First-principles data

| Compound | Symmetry | Method | Net magnetic moment [μB per atom] |
|---|---|---|---|
| tetragonal FeCo₂Pd | P4mm | PW91 | 1.7 |